Simulation summary

formula  space group  system  theory  result
orthorhombic scandium indium nitride Sc3InN4  #65  substitutional Hg impurity at the In site, 1 out of 4  DFT (LDA)  a-axis length 6.296 angstrom; b-axis lattice constant 9.001 angstrom; c-axis length 3.183 angstrom; mean dopant-site bond length (CN = 6) 2.366 angstrom; lattice volume change on a per-atom basis 0.670 %
In7AlN8  P-42m  neutral N vacancy (next to 1 Al), 32-atom cell  DFT (PBE)  maximum host-atom displacement Δr_max 0.369 angstrom